Computed values

Formula	Space group	Case	Theory	Result
Co2AlGe	Fm-3m, cubic	-	DFT-r2SCAN	bulk modulus B0 197 GPa
Nb4Fe4BeAl15	P-4m2, tetragonal	-	DFT-r2SCAN	V/N 14.5 Å^3/atom
NaWN2	P6_3/mmc, hexagonal	-	DFT-r2SCAN	W d partial DOS at the Fermi energy 1 per eV per W atom
Li3Y2InF12	C2/c, monoclinic	gap: G0W0	the Bethe-Salpeter equation (on r²SCAN's bands)	BSE-calculated electron–hole binding energy of the lowest-lying spin-singlet exciton 1.878 eV; total oscillator strength per unit volume of the lowest-energy bright exciton 0.14 per nm³; polarization-maximized oscillator strength of the lowest bright excitonic transition 0.4 per nm³; ΔEST 163.9 meV